First-principles data

A sheet of Hf2ReS3Se3 was studied in DFT-PBE (remark: doubtful: the cell and its end members may not have kept one structure), where its energy of mixing from HfSSe and ReSSe as such sheets equals -43.85 meV/atom.